{"formula": "Mg₂Ir₅AlSi₂", "sg": "P4/mbm", "xc": "DFT-r2SCAN", "mean Mg Bader volume [Å3]": 5.4, "mean Ir Bader volume [Å3]": 23.2, "mean Al Bader volume [Å3]": 5.2, "mean Si Bader volume [Å3]": 7.6}
{"formula": "SrZnAl₃", "sg": "I4̄m2", "xc": "DFT-r2SCAN", "mean Sr Bader volume [Å3]": 19.5, "mean Zn Bader volume [Å3]": 22.7, "mean Al Bader volume [Å3]": 21.7}
{"formula": "Cs4RbBr5", "sg": "Immm", "xc": "r2SCAN+rVV10", "mean Cs Bader volume [Å3]": 40.7, "mean Rb Bader volume [Å3]": 30.9, "mean Br Bader volume [Å3]": 48.7}
{"formula": "K5FeO4", "sg": "Pbca", "xc": "r2SCAN+U", "mean K Bader volume [Å3]": 20.5, "mean Fe Bader volume [Å3]": 9.8, "mean O Bader volume [Å3]": 19.5}
{"formula": "C₁₃H₁₁BrO₂S", "sg": "P1̄", "xc": "r2SCAN+rVV10", "mean C Bader volume [Å3]": 10.5, "mean H Bader volume [Å3]": 6.4, "mean O Bader volume [Å3]": 16.0, "mean S Bader volume [Å3]": 15.9, "mean Br Bader volume [Å3]": 35.7}
{"formula": "MoCo₅", "sg": "P6̄2m", "xc": "DFT-r2SCAN", "mean Mo Bader volume [Å3]": 13.1, "mean Co Bader volume [Å3]": 11.0}
{"formula": "Rb2NaGdF6", "sg": "Fm-3m", "xc": "DFT-r2SCAN", "mean Rb Bader volume [Å3]": 26.3, "mean Na Bader volume [Å3]": 7.6, "mean Gd Bader volume [Å3]": 14.2, "mean F Bader volume [Å3]": 17.0}
{"formula": "MgHg₂CdTe₄", "sg": "I4̄2m", "xc": "r2SCAN+rVV10", "mean Mg Bader volume [Å3]": 7.7, "mean Hg Bader volume [Å3]": 29.8, "mean Cd Bader volume [Å3]": 24.6, "mean Te Bader volume [Å3]": 45.8}